DFT-r2SCAN run on Mn₂Hf(0001) slab (space group P6₃/mmc), terminated by a half layer of Mn, with Hf beneath finished: E_vac − EF = 3.33 eV
DFT-r2SCAN run on Ni7Ir (space group Fm-3m), (110) surface, ending in Ni3Ir over 4 Ni finished: E_vac − EF = 4.43 eV
DFT-r2SCAN run on Mo₂As₃(20-1) slab (space group C2/m), As-terminated, with Mo and Mo beneath finished: E_vac − EF = 3.92 eV
DFT-r2SCAN run on Y6Mg5Bi (space group Immm), (011) surface, ending in Mg over Y, Mg, Y, Mg and Y finished: E_vac − EF = 3.24 eV
DFT-r2SCAN run on ordered Sc₂Te₀.₅Se₀.₅(001) slab (space group P2₁/m), Te-terminated, with Sc beneath finished: E_vac − EF = 3.23 eV
DFT-r2SCAN run on antiperovskite InTi₃C(100) slab, TiIn-terminated, with Ti₂C beneath finished: E_vac − EF = 4.00 eV
DFT-r2SCAN run on DyNiSb2 (space group P4/nmm), (001) surface, ending in Dy over Sb finished: E_vac − EF = 2.80 eV
DFT-r2SCAN run on Ba10Cu5O17 (space group P-1), (010) surface, ending in BaO over O and Cu finished: E_vac − EF = 3.23 eV
DFT-r2SCAN run on BiCa₃O₆(11-23) slab (space group R-3), O-terminated, with O, O, O and Ca₂O₂ beneath finished: E_vac − EF = 4.72 eV
DFT-r2SCAN run on VW3 (space group Fm-3m), (100) surface, ending in 2 W over VW finished: E_vac − EF = 4.16 eV
DFT-r2SCAN run on ordered YGe₀.₂₅Si₀.₇₅(001) slab (space group Pmm2), Y-terminated, with Si, Si, Y, Y and Si beneath finished: E_vac − EF = 2.27 eV
DFT-r2SCAN run on Zr₂BiO₂(101) slab (space group I4/mmm), Zr-terminated, with O beneath finished: E_vac − EF = 2.42 eV